[r2SCAN meta-GGA] Ir2NbGa (space group P4/mmm, no. 123): average interband ε₂ between 800 and 2500 nm = 10
[r2SCAN meta-GGA] DyPt2In (space group P6_3/mmc, no. 194): absorption cross section per unit volume of a small sphere in water from 400 to 700 nm = 22 μm²/μm³, absorption cross section per unit volume of a small sphere in water from 700 to 1350 nm = 5.7 μm²/μm³
[r2SCAN+rVV10] Tl2BaThSe4 (space group P2/m): Ba-site V_zz = 6.59 ×10²¹ V/m², Ba quadrupolar asymmetry parameter η_Q = 0.93, absolute value of eQV_zz/h at the barium nucleus = 37.6 MHz, highest ν_NQR(Ba) = 21.3 MHz, Th-site V_zz = -17.6 ×10²¹ V/m², Th quadrupolar asymmetry parameter η_Q = 0.99
[r2SCAN+rVV10] La3FeSb (space group Pm-3m): real part of the dielectric function at 633 nm = 9.4, imaginary dielectric function ε_2(633 nm) = 18